PuCuNaTeSe2 (P21/m) | r2SCAN+rVV10 | states at the Fermi level: 0.44 per eV per atom
PdEuP (P63/mmc) | r²SCAN | states at the Fermi level: 1.26 per eV per atom
ordered MnCo2Ge0.25Si0.75 (R-3m) | r²SCAN | states at the Fermi level: 0.27 per eV per atom
Pt2La (P6/mmm) | r²SCAN | states at the Fermi level: 1.06 per eV per atom
Ga6RhCo5 (Cmmm) | r²SCAN | states at the Fermi level: 0.28 per eV per atom
Pt4VCa2Ge3 (P-4m2) | r²SCAN | states at the Fermi level: 0.48 per eV per atom
Dy9Sb5O5 (P4/n) | r²SCAN | states at the Fermi level: 0.23 per eV per atom
YYb3S6 (P21/m) | r²SCAN | states at the Fermi level: 0.54 per eV per atom
GaRhNiCa2 (Imm2) | r²SCAN | states at the Fermi level: 0.50 per eV per atom
GaPtRh3 (C2/c) | r²SCAN | states at the Fermi level: 1.07 per eV per atom
Pt3FeSb8 (P2/m) | r²SCAN | states at the Fermi level: 0.21 per eV per atom
Cu2Pt7Ca3 (R-3m) | r²SCAN | states at the Fermi level: 0.55 per eV per atom
Sn3Y2 (P-1) | r²SCAN | states at the Fermi level: 0.47 per eV per atom
AlAg2Ca3 (P4/mmm) | r²SCAN | states at the Fermi level: 0.61 per eV per atom
ordered Hf0.5Zr0.5CoH3 (Amm2) | r²SCAN | states at the Fermi level: 0.27 per eV per atom
Al3Pt4Y (R-3m) | r²SCAN | states at the Fermi level: 0.22 per eV per atom
Ni6SnSb (Pmm2) | r²SCAN | states at the Fermi level: 0.63 per eV per atom
V12FeAl3 (Pmmm) | r²SCAN | states at the Fermi level: 1.06 per eV per atom
Mn4YGe6 (I-42m) | r²SCAN | states at the Fermi level: 0.30 per eV per atom
Zr4Al3 (P6/mmm) | r²SCAN | states at the Fermi level: 0.47 per eV per atom
AuPd2Mg5 (Pbam) | r²SCAN | states at the Fermi level: 0.28 per eV per atom
AuCuIrMg3Y3 (P-6) | r²SCAN | states at the Fermi level: 0.87 per eV per atom
PtMo5Ta6 (Immm) | r²SCAN | states at the Fermi level: 0.45 per eV per atom
MgCa3Sr4 (P4/mmm) | r²SCAN | states at the Fermi level: 1.19 per eV per atom
Au2LaCa3 (Pmc21) | r²SCAN | states at the Fermi level: 0.63 per eV per atom
copper disulfide (Pnnm) | r²SCAN | states at the Fermi level: 0.42 per eV per atom
Co3InB (Pm-3m) | r²SCAN | states at the Fermi level: 0.38 per eV per atom
Ga2Zn2YLa2 (R-3m) | r²SCAN | states at the Fermi level: 0.71 per eV per atom
Pt4Pd4Mo (I4/mmm) | r²SCAN | states at the Fermi level: 0.76 per eV per atom
Nb3ScMg2N6 (C2/m) | r²SCAN | states at the Fermi level: 0.36 per eV per atom
In2Sr6N (Fm-3m) | r²SCAN | states at the Fermi level: 0.56 per eV per atom
Sc4Ge2Sb (I-42d) | r²SCAN | states at the Fermi level: 0.62 per eV per atom